First-principles data

With r2SCAN, we obtain for Ag1 Ga1 La1 Sc1 (space group F$\bar{4}$3m) a unit cell dimension a of 7.241 Å, a volumetric mass density of 6.323 g/cm^3, a ⟨d$_{NN}$⟩ of 3.136 Å and a separation of the closest pair of atoms of 3.136 Å.
With r2SCAN, we obtain for Ba1 Bi1 La1 Ni1 O6 (space group Cm) a unit cell dimension a of 9.898 Å, a unit-cell parameter b of 5.752 Å and a c-axis lattice parameter of 5.827 Å.
Calculations on a Cd$_{Pt}$ center (10-fold site) in Ge1 Pt2 (space group P31m) (on 1 of 18 sublattice sites) with r2SCAN yield a unit cell dimension a of 6.870 Å, a c-axis lattice parameter of 3.530 Å, an avg. dopant–NN distance (10 neighbors) of 2.809 Å and a lattice volume change on a per-atom basis of 3.009 %.
Calculations on a Zr$_{La}$ center (site 1 of 2) in La6 Pt1 Se5 (space group C2/m) (on 1 of 18 sublattice sites) with r2SCAN yield a unit cell dimension a of 7.475 Å, a unit-cell parameter b of 12.87 Å, a c-axis lattice parameter of 7.467 Å, an avg. dopant–NN distance (6 neighbors) of 2.894 Å and a lattice volume change on a per-atom basis of -1.577 %.
With r2SCAN, we obtain for Br substituting for S in Sc4NS (space group C2/m) (1 in 6) a unit cell dimension a of 10.97 Å, a unit-cell parameter b of 3.373 Å, a c-axis lattice parameter of 6.118 Å, an avg. dopant–NN distance (6 neighbors) of 2.625 Å and a lattice volume change on a per-atom basis of 0.970 %.
With r2SCAN, we obtain for a Cd$_{Zn}$ center in Al3 Zn1 (space group C2/m) (on 1 of 9 sublattice sites) a unit cell dimension a of 4.892 Å, a unit-cell parameter b of 2.823 Å, a c-axis lattice parameter of 9.291 Å, an avg. dopant–NN distance (12 neighbors) of 2.859 Å and a lattice volume change on a per-atom basis of 1.392 %.
Calculations on As2 Ba2 N1 Ni2 (space group P$\bar{1}$) with r2SCAN yield a unit cell dimension a of 4.081 Å, a unit-cell parameter b of 6.291 Å, a c-axis lattice parameter of 6.623 Å, a volumetric mass density of 6.261 g/cm^3, a ⟨d$_{NN}$⟩ of 2.254 Å and an average nearest-neighbor distance for nickel atoms of 1.791 Å.
With PBEsol, we obtain for Cu4 Mn1 S5 (space group I$\bar{4}$) a unit cell dimension a of 8.088 Å, a c-axis lattice parameter of 5.121 Å, a volumetric mass density of 4.653 g/cm^3, a ⟨d$_{NN}$⟩ of 2.167 Å and a separation of the closest pair of atoms of 2.124 Å.
Calculations on a Bi$_{Fe}$ center in Fe3 Ge1 (space group Pm$\bar{3}$m) (8.33% Bi doping) with r2SCAN yield a unit cell dimension a of 3.787 Å, an avg. dopant–NN distance (12 neighbors) of 2.796 Å and a lattice volume change on a per-atom basis of 10.20 %.
Calculations on a Co$_{Fe}$ center in skutterudite EuFe$_{4}$P$_{12}$ (on 1 of 8 sublattice sites) with PBEsol yield a unit cell dimension a of 7.713 Å, an avg. dopant–NN distance (6 neighbors) of 2.232 Å and a lattice volume change on a per-atom basis of -0.130 %.
With PBEsol, we obtain for an Y$_{Dy}$ center in Cu4 Dy1 In1 (space group F$\bar{4}$3m) (on 1 of 4 sublattice sites) a unit cell dimension a of 7.131 Å, an avg. dopant–NN distance (16 neighbors) of 2.991 Å and a lattice volume change on a per-atom basis of 0.124 %.
Calculations on an Ag$_{Lu}$ center in M-type lutetium tantalate (space group C2/c) (12.5% Ag doping) with HSE06 yield a unit cell dimension a of 6.857 Å, a unit-cell parameter b of 10.94 Å, a c-axis lattice parameter of 5.012 Å, an avg. dopant–NN distance (8 neighbors) of 2.430 Å and a lattice volume change on a per-atom basis of 0.434 %.
With r2SCAN, we obtain for a Cd$_{Al}$ center (12-fold site) in Al4 Co1 Mn3 (space group P4/mmm) (on 1 of 16 sublattice sites) a unit cell dimension a of 2.780 Å, a c-axis lattice parameter of 13.66 Å, an avg. dopant–NN distance (12 neighbors) of 2.759 Å and a lattice volume change on a per-atom basis of 2.262 %.
With r2SCAN, we obtain for a Ga$_{Sn}$ center in Au2 Pt1 Sn3 (space group R$\bar{3}$c) (on 1 of 12 sublattice sites) a unit cell dimension a of 7.281 Å, a c-axis lattice parameter of 16.88 Å, an avg. dopant–NN distance (6 neighbors) of 2.708 Å and a lattice volume change on a per-atom basis of -1.428 %.
With PBEsol, we obtain for Ba1 Co1 Cu1 F6 (space group C2) a unit cell dimension a of 5.593 Å, a unit-cell parameter b of 9.010 Å, a c-axis lattice parameter of 5.492 Å, a volumetric mass density of 4.491 g/cm^3, a ⟨d$_{NN}$⟩ of 2.021 Å and an angle between the a and c axes of the conventional cell of 92.87 deg.
Calculations on Pd substituting for Sn in chalcopyrite ZnSnP2 (space group I-42d) (1 in 8) with r2SCAN yield a unit cell dimension a of 5.651 Å, a c-axis lattice parameter of 11.09 Å, an avg. dopant–NN distance (4 neighbors) of 2.340 Å and a lattice volume change on a per-atom basis of -2.091 %.